Task: estimate the PBEsol result for a neutral Sn antisite on the Sb site (Sn_Sb) (site 2 of 4) in Au4In3SnSb4 (gold indium tin antimonide) (Cm) (36-atom cell, from the pure elements).
Answer: energy of formation -0.38 eV